Computed values

compound; space group; method; result
Ca3PtBi2; Pnma; r2SCAN+rVV10; "average Bader volume of Ca 15.5 Å^3; average Bader volume of Pt 31.5 Å^3; average Bader volume of Bi 46.8 Å^3"
Y2InC; R-3m; DFT (r2SCAN); "average Bader volume of Y 16.3 Å^3; average Bader volume of In 38.6 Å^3; average Bader volume of C 20.3 Å^3"
MnTcO4F; C2/m; r2SCAN+U; "average Bader volume of Mn 9.7 Å^3; average Bader volume of Tc 11.5 Å^3; average Bader volume of O 17.5 Å^3; average Bader volume of F 16.9 Å^3"
NaSbCl2F4; P42/m; DFT (r2SCAN); "average Bader volume of Na 9.2 Å^3; average Bader volume of Sb 9.4 Å^3; average Bader volume of Cl 32.6 Å^3; average Bader volume of F 17.1 Å^3"
Rb2KIrH6; Fm-3m; DFT (r2SCAN); "average Bader volume of Rb 27.1 Å^3; average Bader volume of K 21.1 Å^3; average Bader volume of Ir 21.2 Å^3; average Bader volume of H 9.9 Å^3"
ordered TlSn0.5Ge0.5I3; P4mm; r2SCAN+rVV10; "average Bader volume of Tl 40.0 Å^3; average Bader volume of Sn 23.4 Å^3; average Bader volume of Ge 19.3 Å^3; average Bader volume of I 50.0 Å^3"
SrLaCuTeS2; Cmcm; r2SCAN+rVV10; "average Bader volume of Sr 20.2 Å^3; average Bader volume of La 21.6 Å^3; average Bader volume of Cu 14.8 Å^3; average Bader volume of Te 42.1 Å^3; average Bader volume of S 33.4 Å^3"
ScMg2In; Cmcm; DFT (r2SCAN); "average Bader volume of Sc 14.9 Å^3; average Bader volume of Mg 11.2 Å^3; average Bader volume of In 47.3 Å^3"